Simulation summary

α-cristobalite SiO2(101) with a single-silanol density of 4.9 nm⁻², reaction O-Si(OEt)3* + N2H4 → O-Si(OEt)2(NHNH2)* + EtOH (co-reactant's ligand exchange; following O-H* + Si(OEt)4 → O-Si(OEt)3* + EtOH; the grafted Si is bonded to one O of the surface), simulation box cross-sectional area: 1.63 nm2
functional: RPBE//r²SCAN+rVV10
remark: not checked against measurements
adsorption energy before reaction (negative if bound): -0.27 eV
reaction energy (from the separated reactants to the separated products): 0.22 eV
reaction energy (from the separated reactants to the separated products, at the best site found): 0.31 eV
reaction energy (from the separated reactants to the adsorbed products, before desorption): 0.35 eV
desorption energy of the gaseous product: -0.13 eV